DFT results

Task: estimate the r2SCAN+rVV10 with HSE06 band edges result for monoclinic AlGa3N4(010) [wurtzite (11-20)] with a hexagonal WSe2(0001) overlayer.
Answer: VBM of WSe2 relative to AlGa3N4 1.27 eV and CBM of WSe2 relative to AlGa3N4 -1.05 eV

Q: What does r2SCAN+rVV10 with HSE06 band edges give for P21/c XeF4(10-2) on I-42d CuGaSe2(110)?
A: The VBM of XeF4 relative to CuGaSe2 is -1.92 eV and the CBM of XeF4 relative to CuGaSe2 is 1.36 eV.

Task: estimate the r2SCAN+rVV10 with HSE06 band edges result for I-42d AgAlS2(101) on C2/m MgV2O6(001).
Answer: VBM of AgAlS2 relative to MgV2O6 2.23 eV and CBM of AgAlS2 relative to MgV2O6 1.44 eV

Task: estimate the r2SCAN+rVV10 with HSE06 band edges result for rhombohedral BiFeO3(11-20) with an orthorhombic Sb2S3(100) overlayer.
Answer: VBM of Sb2S3 relative to BiFeO3 1.17 eV and CBM of Sb2S3 relative to BiFeO3 -0.43 eV

Q: What does r2SCAN+rVV10 with HSE06 band edges give for rhombohedral Bi2Te2S(0001) with a trigonal HfS2(0001) overlayer?
A: The VBM of HfS2 relative to Bi2Te2S is -1.45 eV.

Q: What does r2SCAN+rVV10 with HSE06 band edges give for trigonal SnSe2(0001) with a hexagonal WS2(0001) overlayer?
A: The VBM of WS2 relative to SnSe2 is 0.58 eV and the CBM of WS2 relative to SnSe2 is 0.82 eV.

Q: What does r2SCAN+rVV10 with HSE06 band edges give for γ-Ca2GeO4(100) with a rhombohedral CdCN2(01-12) overlayer?
A: The VBM of CdCN2 relative to Ca2GeO4 is 1.87 eV and the CBM of CdCN2 relative to Ca2GeO4 is 0.02 eV.

Task: estimate the r2SCAN+rVV10 with HSE06 band edges result for zircon-type HfSiO4(101) with a cubic SiGe(110) overlayer.
Answer: VBM of SiGe relative to HfSiO4 3.04 eV and CBM of SiGe relative to HfSiO4 -3.24 eV

Q: What does r2SCAN+rVV10 with dielectric-dependent hybrid r2SCAN band edges give for tetragonal CdSnP2(100) with a cubic GaAs(100) overlayer, fit 3 (remark: not checked against measurements)?
A: The VBM of GaAs relative to CdSnP2 is 0.28 eV and the CBM of GaAs relative to CdSnP2 is 0.34 eV.

Q: What does r2SCAN+rVV10 with HSE06 band edges give for trigonal CaO2H2(0001) with a trigonal InSiTe3(0001) overlayer?
A: The VBM of InSiTe3 relative to CaO2H2 is 0.57 eV and the CBM of InSiTe3 relative to CaO2H2 is -4.70 eV.

Q: What does r2SCAN+rVV10 with HSE06 band edges give for cubic CsPbCl3(100) with an orthorhombic PdS2(001) overlayer?
A: The VBM of PdS2 relative to CsPbCl3 is -0.53 eV.

Q: What does r2SCAN+rVV10 with HSE06 band edges give for F-43m CdTe(110) on Amm2 BaTiO3(010)?
A: The VBM of CdTe relative to BaTiO3 is 2.03 eV and the CBM of CdTe relative to BaTiO3 is -0.19 eV.

Task: estimate the r2SCAN+rVV10 with HSE06 band edges result for rhombohedral RbLuSe2(0001) with a B1 MgO(100) overlayer.
Answer: VBM of MgO relative to RbLuSe2 -4.40 eV and CBM of MgO relative to RbLuSe2 -0.37 eV

Q: What does r2SCAN+rVV10 with HSE06 band edges give for cubic CsAu(110) with a tetragonal MnF2(100) overlayer?
A: The VBM of MnF2 relative to CsAu is -2.08 eV and the CBM of MnF2 relative to CsAu is 1.66 eV.

Q: What does r2SCAN+rVV10 with HSE06 band edges give for orthorhombic perovskite YScO3(110) with a rhombohedral Ge4As2Te7(0001) overlayer?
A: The VBM of Ge4As2Te7 relative to YScO3 is 1.91 eV.

Task: estimate the r2SCAN+rVV10 with HSE06 band edges result for Fm-3m CaF2(110) on Pmc21 AlGaN2(100) [wurtzite (11-20)].
Answer: VBM of CaF2 relative to AlGaN2 -4.33 eV and CBM of CaF2 relative to AlGaN2 0.77 eV